DFT results

[r²SCAN on r²SCAN+rVV10 geometries] Pca2_1 HfO₂ (001) slab in vacuum (4 cation layers), c as polar axis, F⁻ bound to the positive polar surface and F on O sites of the negative one, areal density 1 per 26 Å² each (remark: not checked against measurements; rough, as the bare film leaves this phase): total-energy change from the pristine slab per charge pair introduced at the surfaces, with HF as reactant and H₂O as product (negative = exothermic) = -1.617 eV
[HSE06 on r²SCAN+rVV10 geometries] Pca2_1 ZrO₂ (011) slab in vacuum (6 cation layers), P ∥ c, 1×2 cell, 1 O²⁻ moved (P− face → P+ face) per 76 Å² (remark: not checked against measurements; rough, as the bare film leaves this phase): (E − E_bare)/N for N charge pairs placed on the film's surfaces = 3.057 eV
[LDA on r²SCAN+rVV10 geometries] Pca2_1 Hf₀.₅Zr₀.₅O₂ (011) slab in vacuum (8 cation layers), polar axis c, Hf and Zr in alternate planes, at +1.5% biaxial strain, with 1 × (OH⁻ added on the positive face and H⁺ added on the negative face) per 39 Å² cell (remark: not checked against measurements; rough, as the bare film leaves this phase): total-energy change per pair of compensating surface charges, relative to the bare film, with H₂O consumed (negative if favored) = -1.206 eV